## I dissolved in Cu at 800 K
DFT (r2SCAN) results
ΔG_seg at grain boundaries: -1.227 eV
GB segregation energy at the energetically preferred site: -1.494 eV
volume change per solute atom: 16.420 Å³